Simulation summary

An O atom (bonded to 3 In; 3.03 Å from the defect) at an O vacancy holding one H (charge -1; as H on metal; the missing O was bonded to 2 In, 1 Ga and 1 Zn; nearest metals Ga at 2.1 Å, In at 2.1 Å, Zn at 2.4 Å, In at 2.5 Å and In at 3.6 Å) in amorphous indium gallium zinc oxide with an atomic ratio of In:Ga:Zn = 3:2:1 was studied in HSE06 on r²SCAN geometries (remark: such values missed their lab check; a learned potential made the glass; metals trap two of the electrons, and in HSE06 such forms are almost never as stable as charge +1; includes a lasting rearrangement of the glass), where its nuclear quadrupole coupling constant C_Q of ¹⁷O equals 4.06 MHz.
Within DFT (r2SCAN), a Zn atom (bonded to 3 O and 1 H; to 4 O without the defect; 1.87 Å from the defect) at an O vacancy holding one H (charge -1; as H on metal; the missing O was bonded to 1 In, 1 Ga and 2 Zn; nearest metals Ga at 1.7 Å, Zn at 2.0 Å, Zn at 2.4 Å, In at 3.1 Å and Ga at 3.2 Å) in non-crystalline InGaZnO$_{4}$ (remark: not checked against measurements; a learned potential made the glass; it may ionize in a larger cell; metals trap two of the electrons, and in HSE06 such forms are almost never as stable as charge +1; without the cell's charged background, about 0.2 eV higher per unit of positive charge; with the core hole its sign may differ) is found to have a Zn 1s XPS binding energy shift (initial-state approximation) referenced to the mean of all Zn sites in the defect-free film of 0.58 eV and a ΔE$_{B}$(Zn 1s, initial state) with respect to the same site in the defect-free cell of 0.12 eV.